DFT results

According to transition-state theory on optB88-vdW//r2SCAN+rVV10, the reaction N-H* + Ru(tmm)(CO)3 → N-Ru(CO)3(tmm·H)* (Ru(tmm)(CO)3 = tricarbonyl(trimethylenemethane)ruthenium) at a full inhibitor layer of dichlorodimethylsilane (bound by SiMe2Cl2 + H* → SiC2H6Cl* + HCl; 2.6 per nm²), less one molecule per cell, on amorphous Si3N4 film surface with NH2 and NH site densities of 4.3 and 4.3 nm⁻², respectively (at a gas pressure of 10 Pa, in a 1.16 nm² simulation cell) (remark: not checked against measurements; from a constrained structure, not a true saddle; its edge-sharing tetrahedra may be unusually reactive; one patch of a glass that a learned potential made; the product can fall back, so it assumes a further step that takes 1 s; the slab has a lower form; the true top may be higher; with estimated vibrations) has a base-10 logarithm of the per-site net rate in s⁻¹ at 150 °C, assuming no competing reactions of -11.9, a base-10 logarithm of the per-site net rate in s⁻¹ at 250 °C, assuming no competing reactions of -12.2 and a base-10 logarithm of the per-site net rate in s⁻¹ at 350 °C, assuming no competing reactions of -12.4.

According to transition-state theory on r2SCAN+rVV10, the reaction O-H* + AlMe3 → O-AlMe2* + CH4 (AlMe3 = trimethylaluminium) at a full inhibitor layer of acetic acid (bound by AcOH + OH* → C2H3O2* + H2O; 3.4 per nm²) on amorphous SiO2 surface with an OH density of 4.1 nm⁻² (at a gas pressure of 10 Pa, in a 1.45 nm² simulation cell) (remark: not checked against measurements; one patch of a glass that a learned potential made; the slab has a lower form; with estimated vibrations) has a base-10 logarithm of the per-site net rate in s⁻¹ at 150 °C, assuming no competing reactions of 0.6, a base-10 logarithm of the per-site net rate in s⁻¹ at 250 °C, assuming no competing reactions of 0.5 and a base-10 logarithm of the per-site net rate in s⁻¹ at 350 °C, assuming no competing reactions of 0.2.